r²SCAN+rVV10 run on BaTe6 (P21/m) (remark: elastically unstable) finished: elastic stiffness C46 = -4.8 GPa
r²SCAN+rVV10 run on C19H16N2OS (P1, no. 1) finished: elastic stiffness C45 = -0.4 GPa, elastic stiffness C46 = 0.5 GPa, elastic stiffness C56 = -1.9 GPa
r²SCAN run on VPd2Pt3 (P21/m) finished: elastic stiffness C46 = 5.4 GPa
r²SCAN run on Na3TlO2 (Pnma, no. 62) finished: elastic stiffness C11 = 81.1 GPa, elastic stiffness C12 = 25.7 GPa, elastic stiffness C13 = 25.8 GPa, elastic stiffness C22 = 80.6 GPa, elastic stiffness C23 = 24.2 GPa, elastic stiffness C33 = 69.2 GPa
r²SCAN+U run on Ba2V3HP6O22 (P-1, no. 2) finished: elastic stiffness C24 = 9.2 GPa, elastic stiffness C25 = -20.4 GPa, elastic stiffness C26 = 0.8 GPa, elastic stiffness C34 = -6.0 GPa, elastic stiffness C35 = -9.1 GPa, elastic stiffness C36 = -9.1 GPa
r²SCAN run on La2Au6Ge3 (P-62m, no. 189) finished: elastic stiffness C11 = 147 GPa, elastic stiffness C12 = 92.7 GPa, elastic stiffness C13 = 63.8 GPa, elastic stiffness C33 = 124 GPa, elastic stiffness C44 = 5.8 GPa
r²SCAN run on Zr2Ta (C2/m, no. 12) finished: elastic stiffness C44 = 53.5 GPa, elastic stiffness C55 = 33.8 GPa, elastic stiffness C66 = 45.6 GPa, elastic stiffness C15 = -4.4 GPa, elastic stiffness C25 = -7.9 GPa, elastic stiffness C35 = 2.3 GPa
r²SCAN run on Ba4Pt3O9 (P1, no. 1) finished: elastic stiffness C45 = 0.2 GPa, elastic stiffness C46 = -2.8 GPa, elastic stiffness C56 = 0.5 GPa
r²SCAN+U run on MnTaO3F (P-1, no. 2) finished: elastic stiffness C45 = 0.1 GPa, elastic stiffness C46 = -0.1 GPa, elastic stiffness C56 = -2.0 GPa
r²SCAN run on Ca3Zn4Ge4 (Immm, no. 71) finished: elastic stiffness C44 = 52.3 GPa, elastic stiffness C55 = 35.4 GPa, elastic stiffness C66 = 29.7 GPa
r²SCAN run on CrMn2Pt (P4/mmm, no. 123) finished: elastic stiffness C11 = 194 GPa, elastic stiffness C12 = 78.2 GPa, elastic stiffness C13 = 106 GPa, elastic stiffness C33 = 211 GPa, elastic stiffness C44 = 108 GPa, elastic stiffness C66 = 118 GPa
r²SCAN+rVV10 run on C2H8Cl3CuN (DMACuCl3) (P-1, no. 2) finished: elastic stiffness C11 = 18.4 GPa, elastic stiffness C12 = 12.4 GPa, elastic stiffness C13 = 9.7 GPa, elastic stiffness C22 = 25.6 GPa, elastic stiffness C23 = 10.4 GPa, elastic stiffness C33 = 29.1 GPa